Simulation summary

| Formula | System | Method | Remark | Result |
|---|---|---|---|---|
| amorphous In-Ga-Zn-O (In:Ga:Zn = 5:1:3) | In atom (with a share of the trapped electrons; neighbours O at 2.06, 2.17, 2.30 and 2.39 Å; nearest metal In at 2.92 Å; 1.68 Å from the defect) at an O vacancy (charge 0; the missing O was bonded to 3 In and 1 Zn; nearest metals In at 1.7 Å, In at 1.8 Å, In at 2.7 Å, Zn at 2.7 Å and In at 3.6 Å) | r²SCAN | such values missed their lab check, which had only other elements; a learned potential made the glass; the sign means little, as η is near 1 | nuclear quadrupole interaction constant C_Q(¹¹⁵In) 242 MHz; quadrupolar asymmetry parameter ηQ 0.99 |
| amorphous InGaZnO4 (cooled at 270 K/ps) | In atom (bonded to 5 O; 3.46 Å from the defect) at interstitial H (charge -1; as a hydroxyl; nearest metals In at 2.7 Å, In at 2.8 Å, Ga at 3.2 Å, In at 3.5 Å and Zn at 3.5 Å) | HSE06 on r2SCAN geometries | such values missed their lab check, which had only other elements; a learned potential made the glass; it may ionize in a larger cell; metals trap two of the electrons, and in HSE06 such forms are almost never as stable as charge +1 | nuclear quadrupole interaction constant C_Q(¹¹⁵In) 246 MHz |